DFT results

crystal & case & method & remark & total binding energy of the two co-adsorbed molecules before reaction (negative if bound) [eV] & ΔE$_{r}$ from isolated reactants to desorbed products [eV] & reaction energy to the adsorbed products, referenced to the separated reactants, excluding desorption [eV] \\
\hline
amorphous SiO$_{2}$ with an OH coverage of 4.1 nm⁻² & etch step (*O)3Si(OH) + H2O(g) + H2O(g) → (*O)2Si(OH)2 + *OH + H2O(g) (H2O breaking the Si-O back bond, with a second H2O as the proton's relay), starting geometry around one Si atom: Si-O bonds of 1.59, 1.61, 1.64 and 1.65 Å, in a cell of 1.45 nm² & ωB97M-V//r2SCAN+rVV10 with a CCSD(T) cluster correction & not checked against measurements; one patch of a glass that a learned potential made; one site of one small amorphous model; the surface is metastable, as it has a lower form & -1.26 & -0.95 & -1.62 \\